Computed values

formula, space group, case, method, remark, result
Mo2W2Cr2VTa, P-4m2, -, vdW-DF-cx, -, DOS near E_F (about ±0.4 eV) 0.548 states/eV per atom
GaRh2CaSi, P4/nmm, "point defect Zn_Ga, 1 in 6", GGA-PBEsol, doubtful: it relaxed to a cell whose proportions differ from the given one's by over 8%, DOS near E_F (about ±0.4 eV) 0.365 states/eV per atom
Ga2V2Nb, C2/m, "point defect v_Ga⁰, 30-atom cell", r2SCAN meta-GGA, -, DOS near E_F (about ±0.4 eV) 0.692 states/eV per atom
In3Au4MgSr2, C222, -, vdW-DF-C09, -, DOS near E_F (about ±0.4 eV) 0.487 states/eV per atom
ordered W0.5Mo0.5Ge0.25Si1.75, Cm, "point defect V_W⁰ (next to 2 Ge and 8 Si), 36-atom cell", rSCAN, -, DOS near E_F (about ±0.4 eV) 0.124 states/eV per atom
Y2Ru3RhSi4, P-4m2, "neutral Rh-on-Ru antisite (site 3 of 3), 30-atom cell", r2SCAN+SOC, -, DOS near E_F (about ±0.4 eV) 0.405 states/eV per atom
Cu6CaAs2, P4/mmm, "point defect As_i⁰, 36-atom cell", optPBE-vdW, -, DOS near E_F (about ±0.4 eV) 0.319 states/eV per atom
ScCoGa3, Pm-3m, "neutral Co vacancy, 30-atom cell", r2SCAN meta-GGA, -, DOS near E_F (about ±0.4 eV) 0.445 states/eV per atom
Ta4Nb3V, P4/mmm, "neutral Nb-on-V antisite, 32-atom cell", r2SCAN meta-GGA, -, DOS near E_F (about ±0.4 eV) 1.357 states/eV per atom
C15 Co2Ti, -, "point defect Be_Co, 1 in 16", TASK, -, DOS near E_F (about ±0.4 eV) 1.231 states/eV per atom
HfZrTi6Ge4, Amm2, -, GGA-PBEsol, doubtful: it relaxed to a cell whose proportions differ from the given one's by over 8%, DOS near E_F (about ±0.4 eV) 0.914 states/eV per atom; max. Γ phonon freq. (computed cell) 341.7 cm-1; ZrTi3Ge2–HfTi3Ge2 mixing energy (I4mm endmembers as reference) 0.099 meV atom⁻¹
ordered SrZn2Ge0.5Si1.5, P-4m2, "point defect Si_Zn⁰ (site 3 of 3), 30-atom cell", HSEsol, -, DOS near E_F (about ±0.4 eV) 0.160 states/eV per atom
In3Pd12W, P4/mmm, "point defect V_Pd⁰ (site 2 of 5), 32-atom cell", r2SCAN meta-GGA, -, DOS near E_F (about ±0.4 eV) 0.447 states/eV per atom
Ag2Cu3Ni6Ir, Immm, -, r2SCAN meta-GGA, -, DOS near E_F (about ±0.4 eV) 0.941 states/eV per atom; degree of spin polarisation around E_F -51.46 %; largest on-site spin moment 0.757 μ_B
Zr2Si, I4/mcm, "point defect Ru_Si, 1 in 8", HSE06 hybrid DFT, -, DOS near E_F (about ±0.4 eV) 0.551 states/eV per atom
ZnAgHf, I4mm, "point defect H_i⁰, 27-atom cell", SCAN+rVV10, -, DOS near E_F (about ±0.4 eV) 0.640 states/eV per atom
Zn2Au10Sr, P-1, "point defect V_Au⁰ (site 3 of 6), 26-atom cell", r2SCAN meta-GGA, -, DOS near E_F (about ±0.4 eV) 0.282 states/eV per atom
BiCa2O4, Fd-3m, -, r2SCAN meta-GGA, -, DOS near E_F (about ±0.4 eV) 0.347 states/eV per atom
NaBa3Ru2O9, P-3m1, -, HSE06 hybrid DFT, -, DOS near E_F (about ±0.4 eV) 0.450 states/eV per atom
AlCuMo3Nb3, R3, "point defect Au_Cu, 1 in 4", vdW-DF-cx, -, DOS near E_F (about ±0.4 eV) 1.075 states/eV per atom
ordered Hf0.75Zr0.25Sb0.5As0.5, P3m1, "point defect As_i⁰, 32-atom cell", HSE06 hybrid DFT, -, DOS near E_F (about ±0.4 eV) 0.315 states/eV per atom
VWSi4, P4/mmm, -, r2SCAN-L, -, DOS near E_F (about ±0.4 eV) 0.303 states/eV per atom
IrScBa2O6, Fm-3m, "point defect C_O, 1 in 18", r2SCAN meta-GGA, -, DOS near E_F (about ±0.4 eV) 0.219 states/eV per atom; degree of spin polarisation around E_F -81.10 %; total magnetic moment per cell 4 μ_B; largest on-site spin moment 0.920 μ_B
MoNi7, P-6m2, "neutral Ni vacancy (site 1 of 3), 24-atom cell", HSEsol, -, DOS near E_F (about ±0.4 eV) 0.630 states/eV per atom